Computed values

HSE06 hybrid DFT gives an O vacancy near the interface of HfO2/SiO2 on Si0.75Ge0.25(001) strained to Si (2.6 Å into the amorphous SiO2 from interface 1, the upper (001) face of Si0.75Ge0.25 against SiO2, total charge 0, reaction: among the atoms of Si-Si + a free H atom, a step that breaks Si-H and forms Si-Si and Si-H) (remark: one path at one site in one model; not checked against measurements) an E_fin relative to the isolated neutral site and a free H atom of -2.66 eV.